{"formula": "stannite-type copper cadmium tin sulphide", "case": "niobium substitutional on cadmium (Nb_Cd), substituted fraction x = 1/4", "xc": "WC", "remark": "doubtful: it includes the strain energy of another functional's geometry", "substitution energy [eV]": 0.37}
{"formula": "MgPb5SSe5", "sg": "P2/m", "case": "P substituting for Se (next to 6 Pb), 1 in 10", "xc": "r2SCAN+SOC", "remark": "doubtful: it includes the strain energy of another functional's geometry", "substitution energy [eV]": 1.70}
{"formula": "CdZn3Se4", "sg": "Pmm2", "case": "In substituting for Zn (site 2 of 2), 1 in 12", "xc": "PBEsol", "substitution energy [eV]": 1.29}
{"formula": "TiNi₂", "sg": "P6₃/mmc", "case": "aluminum substitutional on nickel (Al_Ni) (site 1 of 2), substituted fraction x = 1/24", "xc": "PET-OMat-S (machine-learned potential)", "substitution energy [eV]": -0.72}